Calculated properties

Calculations on a substitutional Tl impurity at the Al site (TlAl) (next to 5 Al) in BaRhAl<sub>6</sub> (P4/mmm) (substitution level 1/24) with LDA yield a D(E) averaged from about 0.4 eV below to about 0.4 eV above E<sub>F</sub> of 0.383 states/eV per atom.

With HSE12, we obtain for Pd substituting for Al in NbRu2Al (Fm-3m) (1 in 8) a D(E) averaged from about 0.4 eV below to about 0.4 eV above E<sub>F</sub> of 0.281 states/eV per atom.